Computed values

| Compound | Symmetry | Method | Remark | Enthalpy of formation [eV/atom] |
|---|---|---|---|---|
| tetragonal Ge2 Ti2 V1 | P4/mbm | r2SCAN meta-GGA | - | -0.61 |
| LaYInGa | P4mm | r2SCAN+SOC | - | -0.65 |
| LaH2Cl | R-3m | r2SCAN+D3(BJ) | - | -1.45 |
| tetragonal Mg3 Rh4 W1 | I4/mmm | HSE06 hybrid DFT | doubtful: it includes the strain energy of another functional's geometry | -0.59 |
| trigonal N4 Nb3 V1 | P3m1 | HSE06 hybrid DFT | doubtful: it includes the strain energy of another functional's geometry | -0.80 |
| monoclinic S10 Ta1 Zr4 | C2/m | r2SCAN meta-GGA | doubtful: it includes the strain energy of another functional's geometry | -1.67 |
| tetragonal Ba2 Ge2 O1 Y2 | I4/mmm | r2SCAN+D3(BJ) | doubtful: it includes the strain energy of another functional's geometry | -1.60 |
| monoclinic Al3 Cu7 | C2/m | r2SCAN meta-GGA | - | -0.20 |